DFT results

compound	theory	remark	result
VH2 on Si(111)	r²SCAN with HSE06 band edges	this method failed its lab check	Schottky barrier Φ_n 0.32 eV; Schottky barrier Φ_p 0.80 eV
Mg(0001)–ML WSi₂N₄ interface	r²SCAN+rVV10 with HSE06 band edges	this method failed a lab check: a barrier's change between two contacts, against spectra	Schottky barrier Φ_n 0.737 eV; Schottky barrier Φ_p 1.957 eV
I4/m Ta4N5(001) on P41212 SiO2(001)	r²SCAN+rVV10 with HSE06 band edges	this method failed a lab check: a barrier's change between two metals on one substrate	Schottky barrier Φ_n 2.46 eV; Schottky barrier Φ_p 5.10 eV
Pm-3n V3Sb(110) on Pm-3m PbTiO3(110)	r²SCAN+rVV10 with HSE06 band edges	this method failed a lab check: a barrier's change between two metals on one substrate	Schottky barrier Φ_n 0.33 eV; Schottky barrier Φ_p 2.37 eV
Pnma MgB₄(001) with a P4/mmm CoPt(101) overlayer	r²SCAN+rVV10 with HSE06 band edges	this method failed a lab check: a barrier's change between two metals on one substrate	Schottky barrier Φ_n 0.78 eV; Schottky barrier Φ_p -0.10 eV
YPt3 on N-terminated diamond(001)	r²SCAN with HSE06 band edges	this method failed its lab check	Schottky barrier Φ_n 3.40 eV; Schottky barrier Φ_p 1.90 eV
I4/mmm SrGa4(112) on I-43m Li3NbO4(110)	r²SCAN+rVV10 with HSE06 band edges	this method failed a lab check: a barrier's change between two metals on one substrate	Schottky barrier Φ_n 1.06 eV; Schottky barrier Φ_p 4.42 eV
Pm3̄m BaSnO₃(100) with a P4/nmm Ta₂Se(001) overlayer	r²SCAN+rVV10 with HSE06 band edges	this method failed a lab check: a barrier's change between two metals on one substrate	Schottky barrier Φ_n 0.53 eV; Schottky barrier Φ_p 2.05 eV
Rh(001) in contact with Ti-terminated PbTiO₃(100) (tetragonal perovskite type)	r²SCAN+rVV10 with HSE06 band edges	-	Schottky barrier Φ_n 1.18 eV
HfGa2 on BeTe(110)	r²SCAN with HSE06 band edges	this method failed its lab check	Schottky barrier Φ_n 1.78 eV; Schottky barrier Φ_p 0.63 eV
I4̄2d ZnSnP₂(110) with a P6/mmm TaB₂(0001) overlayer	r²SCAN+rVV10 with HSE06 band edges	this method failed a lab check: a barrier's change between two metals on one substrate	Schottky barrier Φ_n 0.91 eV; Schottky barrier Φ_p 0.80 eV
R3̄m YOF(0001) with a Pm3̄m MgAg(110) overlayer	r²SCAN+rVV10 with HSE06 band edges	this method failed a lab check: a barrier's change between two metals on one substrate	Schottky barrier Φ_n 2.24 eV; Schottky barrier Φ_p 4.42 eV